DFT results

With r2SCAN meta-GGA, we obtain for a free-standing 0.97 nm diameter [110] nanowire of Al3Hf (I4/mmm) (D022 structure, 24 atoms per repeat, as Al18Hf6) an electronic density of states at the Fermi energy, N(EF) of 0.544 states/(eV atom).

Calculations on randomly placed I atoms on Mo sites in Mo (Im-3m) (3.0 per 100 lattice sites) with LDA on PBEsol geometries yield an electronic density of states at the Fermi energy, N(EF) of 0.62 states/(eV atom).

With r2SCAN meta-GGA, we obtain for a freestanding [100]-oriented nanowire, 1.47 nm in diameter, of orthorhombic TiSi2 (Cmcm, #63) (42-atom Ti14Si28 repeat unit) (remark: magnetic here, unlike the bulk, perhaps spuriously; functionals differ widely on its moments; its moments gain little, and may vanish with more k-points) an electronic density of states at the Fermi energy, N(EF) of 0.509 states/(eV atom).

With r2SCAN meta-GGA, we obtain for a free-standing 1.47 nm thick (100) film of Cu3Al (Pmmn) (with the a axis shorter than b, 7 atomic layers) an electronic density of states at the Fermi energy, N(EF) of 0.331 states/(eV atom).